Cu₆InAl₆ (#71)
functional: r²SCAN
maximum ρλ over the transport axes: 10.8 ×10⁻¹⁶ Ω m²

La₂MnIr₃As₄ (#115)
functional: r²SCAN
maximum ρλ over the transport axes: 41.8 ×10⁻¹⁶ Ω m²